Calculated properties

At the r²SCAN+D3(BJ)-ATM level, PdKO6Br (P312) shows a calculated VBM–CBM gap of 1.98 eV.
According to r²SCAN, HfZrAu2 (Pmmm) has an E_form of -0.49 eV per atom.
According to EAM (force field), Cu5Au3 (Cmmm) (ε_biax = -2.4% in the (001) plane) has a V/N of 13.4 Å^3/atom.
According to PET-OMAD-S (machine-learned potential), Bi4Mg5Ca (P-3m1) has a K0 of 39 GPa.
At the HSE06 level, Sr2Au2BiSb (P-4m2) shows a calculated VBM–CBM gap of 0.00 eV.
At the r²SCAN+D4 level, ZnAg2Cl4 (I-4) shows an orientationally averaged electronic relative permittivity εr,∞ of 3.327, a polarization-averaged long-wavelength refractive index of 1.824 and a double refraction (ne − no) of -0.041.
According to HSE12s, Ta3Pd2 (I4/mmm) (on the lattice of V3Pd2) has an average DOS within approximately ±0.2 eV of the Fermi level of 0.477 states/eV per atom.
According to MS-B86bl, WIr3O8 (Immm) has a calculated VBM–CBM gap of 0.00 eV.
According to PBEsol, Hg2BeSTe2 (P63mc) has a K0 of 50 GPa.
According to vdW-DF-cx, Sc4SbTe4 (C2/m) has an average DOS within approximately ±0.2 eV of the Fermi level of 0.356 states/eV per atom.
According to HSE06, Ga3ScN3As (P3m1) has a V/N of 14.6 Å^3/atom.
At the MS-PBEl level, NiPdSi2 (P4/mmm) (remark: doubtful: it includes the strain energy of another functional's geometry) shows an E_form of -0.26 eV per atom.
At the HSE06 level, RuMgO4 (Pnc2) (ε_biax = +1.6% in the (001) plane) (remark: doubtful: it relaxed to a cell whose proportions differ from the given one's by over 8%) shows a calculated VBM–CBM gap of 0.88 eV.
According to OFR2, K2TiRuC6 (Fm-3m) has an E_form of 1.37 eV per atom.
At the SOGGA level, Hg2PbS3 (Cc) (remark: doubtful: it includes the strain energy of another functional's geometry) shows an E_form of -0.18 eV per atom.
At the rev-vdW-DF2 level, ZnNaSeH (R-3m) (ε_biax = +1.5% in the (11-20) plane) shows a V/N of 19.2 Å^3/atom.
At the PBEsol level, GaBP2 (P-4m2) shows a calculated VBM–CBM gap of 0.23 eV.
According to HSE06, SbAlPAs (P-4m2) (remark: without LO-TO splitting) has a highest-frequency Γ mode without LO–TO splitting of 382 cm-1.
At the HISS+SOC level, La2PdCuGe2 (P-6m2) shows a calculated VBM–CBM gap of 0.00 eV.
At the HSE06 level, Ga2AlB2P5 (R3m) shows a calculated VBM–CBM gap of 1.39 eV.
At the r²SCAN level, ZnSiN2 (R-3m) shows a calculated minimum vertical band gap of 3.419 eV.
According to SG4, MoTiN (P4/nmm) has a K0 of 265 GPa.
At the PBEsol+DMFT level, In2Ir3CoZr2 (C222) (ε_biax = +1% in the (010) plane) shows a highest long-lived on-site d-electron moment in the paramagnetic (PM) phase of 0.544 Bohr magnetons, a maximum short-time (τ = 0) d-shell moment of 1.507 Bohr magnetons and a quasiparticle mass enhancement of 1.516.
At the PBEsol level, gadolinium pyrosilicate (C2/m) (pressure: 10 GPa) shows a softest optical mode frequency at q = 0 (negative if unstable) of 68.56 cm-1.
According to PET-MAD-S 1.6 (machine-learned potential), TlScGeI6 (P312) has an E_form of -1.05 eV per atom.
At the LDA level, vanadium aluminum carbide (R3m) shows an average DOS within approximately ±0.2 eV of the Fermi level of 0.536 states/eV per atom, a mean carrier speed at the Fermi energy of 3.197 10⁵ m/s, a Drude plasma energy ħω_p averaged over directions of 4.026 eV, an intraband plasma frequency ωp (E ∥ ab) of 4.688 eV, a Drude plasma energy ħω_p along the c axis of 2.160 eV and a direction-averaged ρλ of 11.72 10⁻¹⁶ Ω m².
At the PBEsol level, TaYN2O (Ima2) shows a V/N of 12.2 Å^3/atom.
According to CHGNet 0.3.0 (machine-learned potential), SiGe (P63/mmc) (remark: doubtful: it relaxed to a cell whose proportions differ from the given one's by over 8%) has an energy difference ΔE with respect to the zincblende phase of 208.1 meV atom⁻¹.
According to AM05+SOC, PtNbHf2 (Fm-3m) has a calculated VBM–CBM gap of 0.00 eV.
According to HSE06, Al2Ta2Ti (P4/mbm) has a calculated VBM–CBM gap of 0.00 eV.
At the HSE06 level, SnAg2SeTe2 (Cmc21) shows a calculated VBM–CBM gap of 0.60 eV.
At the MACE-MPA-0 (machine-learned potential) level, Ga3NAs2 (P3m1) (-1.2% biaxial strain in the (10-10) plane) shows a ΔE vs. the undeformed cell of 1.760 meV atom⁻¹ and a mean in-plane stress σ∥ (positive = tensile) of -1.171 GPa.